According to HSE06-D3(BJ)//r²SCAN+rVV10 with a CCSD(T) cluster correction, the etch step (*O)3Si(CH3) + HF(g) + H2O(g) → (*O)2SiF(CH3) + *OH + H2O(g) (HF breaking the Si-O back bond, with H2O as the proton's relay) on α-cristobalite SiO2(101) with 4.9 single silanols per nm² (1.63 nm² cell) (remark: not checked against measurements) has a pre-reaction coadsorption energy of the two molecules (negative values indicate binding) of -1.20 eV, a relative energy of the separated products (separated reactants = 0) of 0.70 eV and a final-state energy relative to the separated reactants (products still adsorbed) of 0.33 eV.

At the r²SCAN+rVV10 level, the etch step (*Si)GeF3 + HF(g) + H2O(g) → *SiH + GeF4(g) + H2O(g) (HF breaking the last Ge-Si back bond, with H2O as the proton's relay) on Si(111):H with one H per top Si (lateral cell area of 1.15 nm²) (remark: not checked against measurements) shows a ΔEco-ads of the two molecules prior to reaction (negative means binding) of -0.99 eV, a ΔEr from isolated reactants to desorbed products of 0.31 eV, an E(adsorbed products) − E(separated reactants) of -0.46 eV and a ΔE_des for both gaseous products of 0.77 eV.